Formula, Theory, Remark, "Eb for penetration through the sheet, from the landing site [eV]"
one Mn atom on free-standing pristine monolayer 1T-ZrS2, HSE06+rVV10 on r2SCAN+rVV10 geometries, not checked against measurements, 2.98